{"formula": "InGa2AlO6", "sg": "C2/c", "case": "(010) surface, 9.0 Å film", "xc": "sX-LDA", "calculated minimum direct band gap [eV]": 2.635}